Computed values

AlN, Sc–Hf defect pair (Sc<sub>Al</sub>–Hf<sub>Al</sub>), charge 0, spin 1/2, about C1 symmetry, nucleus: Sc with 4 N at 2.05 to 2.11 Å, part of the defect and with the most spin
functional: HSE06
remark: not checked against measurements
e²qQ/h of ⁴⁵Sc: 16.6 MHz
EFG asymmetry (V<sub>xx</sub> − V<sub>yy</sub>)/V<sub>zz</sub>: 0.86

monoclinic ZrO2 (space group P21/c), Al on Zr's site next to Sc on Zr's site, charge -1, spin 1/2, about C1 symmetry, nucleus: Sc with 7 O at 2.06 to 2.37 Å, part of the defect, 2.37 Å from the atom with the most spin
functional: HSE06
remark: not checked against measurements; this charge is never the stable one
e²qQ/h of ⁴⁵Sc: -18.1 MHz
EFG asymmetry (V<sub>xx</sub> − V<sub>yy</sub>)/V<sub>zz</sub>: 0.82

monoclinic HfO2 (space group P21/c), Sc on Hf's site next to W on Hf's site, charge +2, spin 1/2, about C1 symmetry, nucleus: Sc with 7 O at 2.09 to 2.30 Å, part of the defect, 2.18 Å from the atom with the most spin
functional: PBEsol on HSE06 geometries
remark: not checked against measurements; the sign means little, as η is near 1
e²qQ/h of ⁴⁵Sc: 9.27 MHz

4H-SiC, Si–Sc defect pair (Si<sub>C</sub>–Sc<sub>Si</sub>), 4H polytype, charge 0, spin 1/2, on the quasi-cubic site of C and the quasi-cubic site of Si, about C3v symmetry, nucleus: Sc with 4 C at 2.07 to 2.28 Å and 4 Si at 2.53 to 2.63 Å, part of the defect, 2.53 Å from the atom with the most spin
functional: PBEsol on HSE06 geometries
remark: not checked against measurements
e²qQ/h of ⁴⁵Sc: -26.9 MHz